First-principles data

HSEsol run on CaB2C6 (space group Fmm2) finished: formation energy = -0.18 eV/atom
r²SCAN run on tetragonal GdSi2 finished: formation energy = -0.58 eV/atom
r2SCAN+D4 run on Ho3AlC3 (space group P3m1) finished: formation energy = -0.16 eV/atom
r²SCAN run on AgZnInSe3 (space group C222_1) finished: formation energy = -0.62 eV/atom
HSE06+D3 run on Cu2ZnSiTe2Se2 (space group P1) finished: formation energy = -0.36 eV/atom
r2SCAN+rVV10 run on Na8Si7O18 (space group R-3m) finished: formation energy = -2.71 eV/atom
r2SCAN+rVV10 run on Rb2SiSeS2 (space group P-1) finished: formation energy = -1.26 eV/atom
r²SCAN run on Cd4ZnS5 (space group R3m) finished: formation energy = -0.82 eV/atom
HSE06 run on Sc3RhO6 (space group R-3) finished: formation energy = -3.04 eV/atom
r²SCAN run on BaSm2O4 (space group Pnma) finished: formation energy = -3.48 eV/atom
r²SCAN run on CrGeO4 (space group I41md) finished: formation energy = -1.98 eV/atom
r²SCAN run on MnCo2Ga4 (space group R-3m) finished: formation energy = -0.23 eV/atom
r²SCAN run on Li3CaMnN3 (space group R-3) finished: formation energy = -0.81 eV/atom
HSE06 run on Al6C3N2 (space group R-3m) finished: formation energy = -0.56 eV/atom
HSE06 run on Sr3Ga3Ge2SbO14 (space group P321) finished: formation energy = -2.24 eV/atom
r2SCAN+rVV10 run on KS2O3 (space group Cc) finished: formation energy = -1.50 eV/atom; vs measured: formation enthalpy -422 kcal/mol for K2S4O6 (monoclinic)
r²SCAN run on LaPd12B6 (space group Cmc2_1) finished: formation energy = -0.34 eV/atom
r²SCAN run on TiTa6W5 (space group P2/m) finished: formation energy = -0.06 eV/atom
r2SCAN+D4 run on HgAs2 (space group P-3m1) finished: formation energy = 0.02 eV/atom
r²SCAN run on Pt9Ag17In (space group R3m), spin polarization neglected finished: formation energy = -0.07 eV/atom
HSE06 run on Mg6Ge2Si (space group Immm) finished: formation energy = -0.28 eV/atom
r2SCAN+rVV10 run on D022 HfAl3 (space group I4/mmm) finished: formation energy = -0.42 eV/atom
r²SCAN run on NbMoN (space group P4/nmm) finished: formation energy = -0.90 eV/atom
HSE06+D3 run on Pb23SnO24 (space group Amm2) finished: formation energy = -1.06 eV/atom
r²SCAN run on Ba6Ag5 (space group Immm) finished: formation energy = -0.20 eV/atom
HSE06 run on LuAl7Ge8O28 (space group P1), spin polarization neglected finished: formation energy = -2.37 eV/atom
GGA-PBEsol run on HfZnAl (space group Imma) finished: formation energy = -0.39 eV/atom
r2SCAN+rVV10 run on alpha-NaAlH4 finished: formation energy = -0.21 eV/atom; vs measured: formation enthalpy -27 kcal/mol (298 K)
HSE06 run on GdCuO3 (space group Pnma) finished: formation energy = -1.98 eV/atom
r2SCAN+U run on Fe6Ti4O15 (space group P-1) finished: formation energy = -2.40 eV/atom
r2SCAN+rVV10 run on SrZrSi2O7 (space group P21/c) finished: formation energy = -3.39 eV/atom
r²SCAN run on Fe7Ti3O15 (space group R-3) finished: formation energy = -2.20 eV/atom